Q: What does PET-OMat-S (machine-learned potential) give for Cs4SSe (P4/mmm)?
A: The formation energy per atom is -1.05 eV per atom.